DFT results

LaYGaZn in F-43m by HSE12 => elastic stiffness constant C44 53.54 GPa, VRH Poisson's ratio 0.224, polycrystalline P-wave velocity 4.331 km s⁻¹, aggregate shear-wave velocity VS 2.583 km s⁻¹, ΘD (elastic) 291.2 K
cubic spinel Ge2SiN4, +3% biaxial strain parallel to (111), zero out-of-plane strain by HSE => calculated energy gap 2.60 eV
tetragonal Cu5AgPt2 in P4/mmm, no. 123 by PET-OMat-S (machine-learned potential) => shear modulus (VRH average) 49.61 GPa, Hill Young's modulus EH 134.7 GPa, elastic stiffness constant C11 204.3 GPa, elastic stiffness constant C12 125.9 GPa, elastic stiffness constant C13 144.2 GPa, elastic stiffness constant C33 178.7 GPa
Sc4Au6CuAg in I4mm by MACE-MPA-0 (machine-learned potential) => aggregate shear-wave velocity VS 2.113 km s⁻¹, ΘD (elastic) 266.2 K
tetragonal AlB4N5 in I-4, no. 82 by GFN1-xTB (tight binding) => lowest zone-centre optic mode frequency (negative when imaginary) 383.3 1/cm
BeZnPbTe3 in Cc by HSE => calculated lowest direct band-gap energy E_dir 2.069 eV
orthorhombic Au2KCsF8 in Imm2, no. 44 by HISS+SOC (remark: without LO-TO splitting) => top zone-centre optical mode 629 1/cm
Be5ZnO6 in P31m by PET-OMat-S (machine-learned potential) => alloy formation enthalpy from the P63mc parent compounds BeO and ZnO 40.04 meV/atom
trigonal AlGa5P6 in P3m1, no. 156 by PET-OMAD-S+D3(BJ) (machine-learned potential) => volume 19.6 A^3/atom
rhombohedral Ge4SSeTe2 in R3m, no. 160, external pressure of 1.5 GPa by PET-MAD-S 1.6 (machine-learned potential) (remark: without LO-TO splitting) => top zone-centre optical mode 242 1/cm
Zr4InAl in P-6m2 by SOGGA11 => DOS within ~0.2 eV of EF 1.043 states/eV per atom
trigonal Sn2HfSc3C2 in P3m1, no. 156 by GGA-PBEsol (remark: without LO-TO splitting) => top zone-centre optical mode 547 1/cm
monoclinic CdPbBr2I2 in C2/m, no. 12, [010], [001] shear strain component = +2.25% by rVV10 => ΔE vs. the undeformed cell 0.617 meV/atom, shearing stress (τ) 0.243 GPa
Ca3Al in P4/mmm, on the lattice of Ca3Mg by GGA-PBEsol => Fermi-surface average of vF 2.400 10⁵ m/s
trigonal YLiTe2 in P-3m1, no. 164 by PET-OMat-S (machine-learned potential) => elastic stiffness constant C44 16.54 GPa, VRH Poisson's ratio 0.225, polycrystalline P-wave velocity 3.325 km s⁻¹, aggregate shear-wave velocity VS 1.981 km s⁻¹, ΘD (elastic) 213.1 K
Ga2AlPTe3 in Cm by HSE => calculated energy gap 0.82 eV